Calculated properties

An O atom (bonded to 4 In at 2.13 to 2.51 Å) in In2O3 in the amorphous phase (non-defective cell, melt-quench realization 7) was studied in HSE06 on r²SCAN geometries (remark: such values missed their lab check; a learned potential made the glass), where its ¹⁷O C_Q equals 3.46 MHz.
Within r²SCAN, an O atom (bonded to 3 In and 1 Zn; 3.25 Å from the defect) at an O vacancy (charge 0; the missing O was bonded to 4 Zn; nearest metals Zn at 1.6 Å, Zn at 1.6 Å, Zn at 1.7 Å, Zn at 2.1 Å and Ga at 3.5 Å) in amorphous In-Ga-Zn-O (In:Ga:Zn = 5:1:6) (remark: such values missed their lab check; a learned potential made the glass) is found to have a ¹⁷O C_Q of 1.63 MHz and a η (EFG) of 0.89.
An O atom (bonded to 1 In and 3 Zn; 2.82 Å from the defect) at an O vacancy holding two H (charge 0; as two H on metals; the missing O was bonded to 1 Ga and 3 Zn; nearest metals Ga at 1.6 Å, Zn at 2.1 Å, Zn at 2.2 Å, Zn at 2.7 Å and Zn at 3.4 Å) in amorphous In-Ga-Zn oxide (In:Ga:Zn = 1:3:6) was studied in r²SCAN (remark: such values missed their lab check; a learned potential made the glass), where its ¹⁷O C_Q equals 1.61 MHz and its η (EFG) equals 0.35.
Within r²SCAN, an O atom (bonded to 5 Zn; 2.00 Å from the defect) at an O vacancy (charge +2; the missing O was bonded to 4 Zn; nearest metals Zn at 1.9 Å, Zn at 2.0 Å, Zn at 2.3 Å, Zn at 2.4 Å and Ga at 2.9 Å) in amorphous oxide of Ga and Zn in the atomic ratio 1:5 (remark: such values missed their lab check; a learned potential made the glass; the sign means little, as η is near 1) is found to have a ¹⁷O C_Q of 1.64 MHz and a η (EFG) of 0.94.
An O atom (bonded to 3 Ga; 3.15 Å from the defect) at an O vacancy holding one H (charge +1; as H on metal; the missing O was bonded to 2 Ga and 1 Zn; nearest metals Ga at 2.0 Å, Ga at 2.0 Å, Zn at 2.6 Å, Ga at 3.1 Å and Ga at 3.3 Å) in amorphous oxide of Ga and Zn in the atomic ratio 5:1 was studied in r²SCAN (remark: such values missed their lab check; a learned potential made the glass), where its ¹⁷O C_Q equals 4.32 MHz and its η (EFG) equals 0.83.
An O atom (bonded to 1 In and 3 Zn; 2.97 Å from the defect) at interstitial H (charge -1; as H on metal; nearest metals Zn at 1.7 Å, In at 1.9 Å, In at 2.7 Å, In at 3.1 Å and In at 3.2 Å) in amorphous In-Zn oxide (In:Zn = 2:1) was studied in LAK on r²SCAN geometries (remark: such values missed their lab check; a learned potential made the glass; usually not the lowest form at this charge; the sign means little, as η is near 1), where its ¹⁷O C_Q equals -2.51 MHz.
An O atom (bonded to 2 Ga and 2 Zn; 3.08 Å from the defect) at an O vacancy with one H 3.6 Å away (charge -1; as H on metal; the missing O was bonded to 2 Ga and 1 Zn; the metals nearest to the vacant site are Ga at 1.5 Å, Ga at 1.6 Å, Zn at 2.1 Å, Ga at 3.2 Å and Ga at 3.2 Å) in amorphous Ga-Zn oxide (Ga:Zn = 2:1) was studied in LAK on r²SCAN geometries (remark: such values missed their lab check; a learned potential made the glass; metals trap two of the electrons; includes a lasting rearrangement of the glass), where its ¹⁷O C_Q equals -2.87 MHz.
An O atom (bonded to 2 In and 2 Zn; 3.68 Å from the defect) at interstitial H (charge +1; as a hydroxyl; nearest metals In at 2.6 Å, Ga at 2.6 Å, In at 2.7 Å, In at 3.1 Å and In at 3.2 Å) in amorphous In-Ga-Zn-O (In:Ga:Zn = 2:1:3) was studied in LAK on r²SCAN geometries (remark: such values missed their lab check; a learned potential made the glass; includes a lasting rearrangement of the glass), where its ¹⁷O C_Q equals 1.67 MHz.
An O atom (bonded to 2 In and 2 Ga; 3.44 Å from the defect) at interstitial H (charge -1; as a hydroxyl; nearest metals Ga at 2.6 Å, In at 2.7 Å, In at 2.7 Å, In at 2.8 Å and Ga at 3.0 Å) in amorphous oxide of In and Ga in the atomic ratio 2:1 was studied in r²SCAN (remark: such values missed their lab check; a learned potential made the glass; it may ionize in a larger cell; metals trap two of the electrons, and in HSE06 such forms are almost never as stable as charge +1), where its ¹⁷O C_Q equals 1.95 MHz and its η (EFG) equals 0.75.
Within LAK on r²SCAN geometries, an O atom (bonded to 3 In; 3.52 Å from the defect) at an O vacancy (charge 0; the missing O was bonded to 2 In and 2 Ga; nearest metals Ga at 1.6 Å, In at 1.8 Å, In at 2.5 Å, Ga at 2.8 Å and Zn at 2.9 Å) in amorphous In-Ga-Zn-O (In:Ga:Zn = 2:3:1) (remark: such values missed their lab check; a learned potential made the glass) is found to have a ¹⁷O C_Q of 5.51 MHz.
An O atom (bonded to 3 Ga; to 3 Ga and 1 Zn without the defect; 2.89 Å from the defect) at an O vacancy (charge 0; the missing O was bonded to 2 Ga and 1 Zn; nearest metals Zn at 1.5 Å, Ga at 1.6 Å, Ga at 2.5 Å, Zn at 3.0 Å and Ga at 3.3 Å) in amorphous oxide of Ga and Zn in the atomic ratio 1:1 was studied in r²SCAN (remark: such values missed their lab check; a learned potential made the glass; the sign means little, as η is near 1), where its ¹⁷O C_Q equals 4.17 MHz and its η (EFG) equals 0.91.
An O atom (bonded to 1 In and 2 Ga; 1.92 Å from the defect) at an O vacancy holding two H (charge +2; as one H on metal and a hydroxyl; the missing O was bonded to 2 In and 2 Ga; nearest metals Ga at 2.0 Å, In at 2.3 Å, Ga at 2.3 Å, In at 3.0 Å and In at 3.3 Å) in amorphous oxide of In and Ga in the atomic ratio 1:1 was studied in LAK on r²SCAN geometries (remark: such values missed their lab check; a learned potential made the glass), where its ¹⁷O C_Q equals 3.64 MHz.
Within HSE06 on r²SCAN geometries, an O atom (bonded to 2 Ga and 1 Zn at 1.84 to 2.01 Å) in amorphous In-Ga-Zn-O (In:Ga:Zn = 1:3:2) (non-defective cell, melt-quench realization 6) (remark: such values missed their lab check; a learned potential made the glass) is found to have a ¹⁷O C_Q of 5.72 MHz.
An O atom (bonded to 2 In and 1 Ga; 3.56 Å from the defect) at an O vacancy holding one H (charge +1; as H on metal; the missing O was bonded to 1 In and 2 Ga; nearest metals Ga at 1.6 Å, Ga at 2.0 Å, In at 2.5 Å, Ga at 3.3 Å and Ga at 3.6 Å) in amorphous In-Ga oxide (In:Ga = 1:5) was studied in HSE06 on r²SCAN geometries (remark: such values missed their lab check; a learned potential made the glass), where its ¹⁷O C_Q equals 6.44 MHz.
An O atom (bonded to 4 Zn; 3.27 Å from the defect) at interstitial H (charge -1; as H on metal; nearest metals Zn at 1.7 Å, Zn at 1.8 Å, Zn at 2.2 Å, Zn at 2.7 Å and Zn at 2.7 Å) in amorphous oxide of In and Zn in the atomic ratio 1:5 was studied in LAK on r²SCAN geometries (remark: such values missed their lab check; a learned potential made the glass; usually not the lowest form at this charge), where its ¹⁷O C_Q equals 2.47 MHz.
Within HSE06 on r²SCAN geometries, an O atom (bonded to 3 Ga at 1.82 to 2.03 Å) in amorphous In-Ga-Zn-O (In:Ga:Zn = 1:4:1) (non-defective cell, melt-quench realization 3) (remark: such values missed their lab check; a learned potential made the glass) is found to have a ¹⁷O C_Q of 3.82 MHz.
Within HSE06 on r²SCAN geometries, an O atom (bonded to 3 In at 2.02 to 2.16 Å) in amorphous In-Ga-Zn-O (In:Ga:Zn = 10:1:1) (non-defective cell, melt-quench realization 7) (remark: such values missed their lab check; a learned potential made the glass; the sign means little, as η is near 1) is found to have a ¹⁷O C_Q of 5.42 MHz.
Within r²SCAN, an O atom (bonded to 2 Ga and 1 Zn; 3.64 Å from the defect) at an O vacancy (charge +2; the missing O was bonded to 1 Ga and 3 Zn; nearest metals Zn at 1.7 Å, Zn at 2.4 Å, Ga at 2.4 Å, Zn at 3.0 Å and Ga at 3.3 Å) in amorphous In-Ga-Zn-O (In:Ga:Zn = 1:1:2) (remark: such values missed their lab check; a learned potential made the glass; includes a lasting rearrangement of the glass) is found to have a ¹⁷O C_Q of -3.32 MHz and a η (EFG) of 0.68.
An O atom (bonded to 1 In, 1 Ga and 2 Zn; 3.15 Å from the defect) at an O vacancy with one H 3.4 Å away (charge -1; as H on metal; the missing O was bonded to 2 In, 1 Ga and 1 Zn; the metals nearest to the vacant site are In at 1.9 Å, In at 1.9 Å, In at 2.5 Å, Zn at 2.5 Å and Ga at 3.3 Å) in amorphous In-Ga-Zn-O (In:Ga:Zn = 3:1:1) was studied in LAK on r²SCAN geometries (remark: such values missed their lab check; a learned potential made the glass; metals trap two of the electrons, and in HSE06 such forms are almost never as stable as charge +1), where its ¹⁷O C_Q equals 2.30 MHz.
Within r²SCAN, an O atom (bonded to 4 In; 2.52 Å from the defect) at interstitial H (charge -1; as H on metal; nearest metals In at 1.8 Å, Ga at 2.1 Å, In at 2.7 Å, In at 2.9 Å and In at 3.3 Å) in amorphous oxide of In and Ga in the atomic ratio 3:1 (remark: such values missed their lab check; a learned potential made the glass; usually not the lowest form at this charge) is found to have a ¹⁷O C_Q of -2.15 MHz and a η (EFG) of 0.79.
Within r²SCAN, an O atom (bonded to 3 Ga; 2.50 Å from the defect) at an O vacancy (charge +2; the missing O was bonded to 1 In and 2 Ga; nearest metals Ga at 1.7 Å, Ga at 2.0 Å, In at 2.5 Å, Ga at 3.0 Å and Ga at 3.0 Å) in amorphous In-Ga oxide (In:Ga = 1:2) (remark: such values missed their lab check; a learned potential made the glass) is found to have a ¹⁷O C_Q of 5.77 MHz and a η (EFG) of 0.13.
Within HSE06 on r²SCAN geometries, an O atom (bonded to 3 In and 1 Zn; 2.80 Å from the defect) at an O vacancy holding one H (charge -1; as H on metal; the missing O was bonded to 3 In and 1 Zn; nearest metals In at 2.0 Å, In at 2.0 Å, Zn at 2.3 Å, In at 2.5 Å and In at 3.7 Å) in amorphous In-Ga-Zn-O (In:Ga:Zn = 5:1:3) (remark: such values missed their lab check; a learned potential made the glass; it may ionize in a larger cell; metals trap two of the electrons, and in HSE06 such forms are almost never as stable as charge +1) is found to have a ¹⁷O C_Q of 3.12 MHz.
Within r²SCAN, an O atom (bonded to 1 Ga and 3 Zn; 3.51 Å from the defect) at interstitial H (charge +1; as a hydroxyl; nearest metals Ga at 2.4 Å, Zn at 2.4 Å, Zn at 2.5 Å, Zn at 2.9 Å and Zn at 3.0 Å) in amorphous Ga-Zn oxide (Ga:Zn = 1:2) (remark: such values missed their lab check; a learned potential made the glass; includes a lasting rearrangement of the glass) is found to have a ¹⁷O C_Q of 2.28 MHz and a η (EFG) of 0.56.
Within r²SCAN, an O atom (bonded to 3 Ga; 2.74 Å from the defect) at an O vacancy holding two H (charge 0; as two H on metals; the missing O was bonded to 3 Ga; nearest metals Ga at 1.9 Å, Ga at 2.2 Å, Ga at 2.6 Å, Ga at 2.7 Å and Ga at 2.9 Å) in Ga2O3 in the amorphous phase (remark: such values missed their lab check; a learned potential made the glass) is found to have a ¹⁷O C_Q of 3.47 MHz and a η (EFG) of 0.06.
Within r²SCAN, an O atom (bonded to 3 In; 3.47 Å from the defect) at an O vacancy with one H 2.6 Å away (charge -1; as H on metal; the missing O was bonded to 2 In and 2 Zn; the metals nearest to the vacant site are Zn at 1.6 Å, In at 1.9 Å, In at 2.1 Å, Zn at 2.5 Å and Zn at 3.5 Å) in amorphous In-Ga-Zn-O (In:Ga:Zn = 2:1:1) (remark: such values missed their lab check; a learned potential made the glass; metals trap two of the electrons, and in HSE06 such forms are almost never as stable as charge +1) is found to have a ¹⁷O C_Q of 4.34 MHz and a η (EFG) of 0.30.
An O atom (bonded to 3 In and 1 Zn; 3.00 Å from the defect) at interstitial H (charge +1; as a hydroxyl; nearest metals Zn at 2.4 Å, Ga at 2.5 Å, Zn at 2.5 Å, In at 2.9 Å and In at 3.1 Å) in amorphous In-Ga-Zn-O (In:Ga:Zn = 3:2:1) was studied in r²SCAN (remark: such values missed their lab check; a learned potential made the glass; the sign means little, as η is near 1), where its ¹⁷O C_Q equals -2.38 MHz and its η (EFG) equals 0.92.
Within LAK on r²SCAN geometries, an O atom (bonded to 4 In; 3.07 Å from the defect) at interstitial H (charge -1; as H on metal; nearest metals In at 1.9 Å, In at 2.0 Å, Zn at 2.7 Å, In at 3.2 Å and In at 3.4 Å) in amorphous In-Zn oxide (In:Zn = 5:1) (remark: such values missed their lab check; a learned potential made the glass; usually not the lowest form at this charge; the sign means little, as η is near 1) is found to have a ¹⁷O C_Q of -1.91 MHz.
Within r²SCAN, an O atom (bonded to 1 In and 2 Zn; 2.89 Å from the defect) at an O vacancy holding one H (charge +1; as H on metal; the missing O was bonded to 2 In and 1 Zn; nearest metals In at 2.1 Å, Zn at 2.5 Å, Zn at 2.6 Å, In at 2.7 Å and Zn at 3.2 Å) in amorphous In-Ga-Zn-O (In:Ga:Zn = 2:1:2) (remark: such values missed their lab check; a learned potential made the glass) is found to have a ¹⁷O C_Q of 5.27 MHz and a η (EFG) of 0.27.
An O atom (bonded to 2 In and 2 Zn at 2.00 to 2.17 Å) in amorphous In-Zn oxide (In:Zn = 1:2) (defect-free, quenched sample 4) was studied in r²SCAN (remark: such values missed their lab check; a learned potential made the glass), where its ¹⁷O C_Q equals -3.95 MHz and its η (EFG) equals 0.29.
Within r²SCAN, an O atom (bonded to 3 In and 1 Zn at 2.03 to 2.54 Å) in amorphous oxide of In and Zn in the atomic ratio 1:1 (non-defective cell, melt-quench realization 5) (remark: such values missed their lab check; a learned potential made the glass) is found to have a ¹⁷O C_Q of 2.94 MHz and a η (EFG) of 0.54.